Compound; Symmetry; System; Functional; Result
BaCaTi2O6; P4/mmm; -; DFT-PBEsol; volume 12 Å³/atom
B6N5P; No. 155; -; rVV10; bulk modulus 115 GPa
Zr4Pt3NiGe4; No. 160; -; DFT-PBEsol; energy of formation -1.0 eV/atom
YSc3In3N7; No. 160; -; DFT-PBEsol; energy of formation -1.1 eV/atom
CaYMn2O6; No. 31; -; DFT (r2SCAN); largest spin moment on one atom 3.390 μB
ScAu2; No. 139; -; DFT (r2SCAN); volume 18 Å³/atom
NiCu2; Immm; -; DFT-PBEsol; "lattice constant a 2.492 Å; lattice constant b 3.540 Å; lattice constant c 7.497 Å; density 9.327 g/cm³; mean distance to the nearest neighbour 2.485 Å"
CdHgAsBr; No. 160; -1.2% [0001] uniaxial strain; PET-OMat-S+D3(BJ) (machine-learned potential); volume 31 Å³/atom